Calculated properties

cubic Ni₂Zn₃Si (Fd3̄m, no. 227); r²SCAN; elastic stiffness C11: 254 GPa; elastic stiffness C12: 102 GPa; elastic stiffness C44: 67.1 GPa
gugiaite (Ca₂BeSi₂O₇); GW (G0W0@r2SCAN); theoretical energy gap: 8.31 eV